DFT results

[PBEsol ΔSCF on r2SCAN+rVV10 geometries] α-cristobalite SiO2(101) with 2.4 OSiMe3 and 2.4 OH per nm², C atom (in a molecule with no bond to the surface; bonded to 3 H and C; one of 2 alike) of intact adsorbed iPrOH, coverage 0.61 per nm² (remark: its lab check passed, but had no case like this; one of several forms of this termination): C 1s binding energy (referenced to the vacuum level of the adsorbate-free surface, calibrated to one measured line) = 289.67 eV